First-principles data

Formula; System; Theory; Remark; Result
the reaction Hf(NH3)Br2* → Hf(NH2)Br2* + H* on Hf/N-terminated HfN(100); -; rev-vdW-DF2; the barrier may be too low, as DFT didn't follow the whole path; "N–H distance in the transition state, breaking bond 1.38 Å; magnitude of the TS imaginary frequency with the slab atoms held fixed 1286 cm⁻¹; q_Bader(ads) at the TS -0.40 e; zero-point vibrational energy correction to the forward reaction barrier -0.18 eV"
cleavage of one H atom from adsorbed NH3 to form NH2* and H* on the Sc/Si termination of ScSi(010) (axes chosen so that c < a < b); -; rev-vdW-DF2; -; "N–H distance in the transition state, breaking bond 1.57 Å; magnitude of the TS imaginary frequency with the slab atoms held fixed 1154 cm⁻¹; q_Bader(ads) at the TS -0.64 e; zero-point vibrational energy correction to the forward reaction barrier -0.23 eV"
NH3* dissociation into NH2* and H* on Si-terminated TaSi2(10-12) with 7.9 preadsorbed N atoms per nm²; 1.53 nm² cell; rev-vdW-DF2; "the barrier may be too high, as the path starts above the reactants' lowest state; the surface itself rearranges; the layer rearranges into a higher form than its reference, and a lower one may exist; the search may have missed a lower arrangement of the layer; may include a further rebuilding of the surface"; "N–H distance in the transition state, breaking bond 1.40 Å; magnitude of the TS imaginary frequency with the slab atoms held fixed 1204 cm⁻¹; q_Bader(ads) at the TS -0.44 e; zero-point vibrational energy correction to the forward reaction barrier -0.16 eV"
CHCHNH2(ads) → CHCHNH(ads) + H(ads) on NiSi(010) (Ni/Si termination, b < a < c); -; rev-vdW-DF2; -; "N–H distance in the transition state, breaking bond 1.54 Å; magnitude of the TS imaginary frequency with the slab atoms held fixed 786 cm⁻¹; q_Bader(ads) at the TS -1.22 e; zero-point vibrational energy correction to the forward reaction barrier -0.21 eV"
reaction NH3* + F* → NH2* + HF* on Rh(111) precovered with 11.9 F per nm²; 1.01 nm² cell; rev-vdW-DF2; "the barrier may be too high, as the path starts above the reactants' lowest state; the saddle has no imaginary mode on a rigid slab"; "N–H distance in the transition state, breaking bond 1.59 Å; H-F bond length in the transition state (forming bond) 0.98 Å; q_Bader(ads) at the TS -0.09 e; zero-point vibrational energy correction to the forward reaction barrier -0.12 eV"